DFT results

Hf<sub>3</sub>Zr<sub>9</sub>O<sub>4</sub> (#155), P replacing O (next to 3 Hf and 3 Zr), 1 in 8
functional: r²SCAN+D3(BJ)
substitution energy: 3.95 eV